Computed values

Calculations on substitutional H_O defect at the (010) 180° domain wall of Pca2_1 HfO<sub>2</sub> (Pbca-like boundary, tetragonal distortion in antiphase, polar layers in registry, net defect charge +1 e, at reduced coordinates (0.25, 0.75, 0.25) of the nonpolar parent phase, 3-fold O site, one defect every 53 Å² of boundary) with HSE06 on r2SCAN+rVV10 geometries (remark: not checked against measurements; uncorrected for its images' field, which can attract the wall) yield a binding energy to the wall (positive if they attract) of 0.000 eV and a size of its energy difference between the two domains of 0.001 eV. With r2SCAN+rVV10, we obtain for substitutional Si_Hf defect at the (010) 180° domain wall of Pca2_1 Hf<sub>0.5</sub>Zr<sub>0.5</sub>O<sub>2</sub> (cations ordered in alternating (001) layers, Pbca-type wall reversing the tetragonal pattern but keeping polar-layer registry, q = 0 defect on the (0, 0, 0) site of the paraelectric parent cell, one per 53 Å² of wall) (remark: not checked against measurements) a binding energy to the wall (positive if they attract) of 0.012 eV and a size of its energy difference between the two domains of 0.001 eV.